compound	space group	case	functional	average Poisson strain [%]
SnSTe	P3m1	+1% axial strain in the [0001] direction	r²SCAN+D3(BJ)	-0.112
CaNi2P2	I4/mmm	+2.4% axial strain in the [001] direction	PBEsol	-0.632
Ta2CrV2N5	P3m1	+1% uniaxial strain along [0001]	PBEsol	-0.183
CuFe5Se6	P-3m1	-2% uniaxial strain along [11-20]	PBEsol	1.439